compound & space group & system & functional & remark & isotropic ⁹¹Zr hyperfine coupling a [MHz] \\
\hline
monoclinic ZrO2 & P21/c & C on O's site, charge +1, spin 1/2, on the O site with 3 Zr at a mean 2.09 Å, about C1 symmetry, nucleus: Zr with 7 O at 2.04 to 2.31 Å, 3.22 Å from the atom with the most spin & DD-PBE0 on HSE06 geometries & this charge is never the stable one; the isotropic part is numerically unsure by about 3 MHz; the isotropic part lacks core polarization & -12.1 \\
HfZrO₄ & #7 & Ga at the Hf position, polar orthorhombic phase, Hf and Zr in alternate (001) planes, charge -2, spin 1/2, about C1 symmetry, nucleus: Zr with 7 O at 2.01 to 2.29 Å, 3.46 Å from the atom with the most spin & DD-PBE0 on HSE06 geometries & this charge is never the stable one; the isotropic part is numerically unsure by about 3 MHz; the isotropic part lacks core polarization & -3.89 \\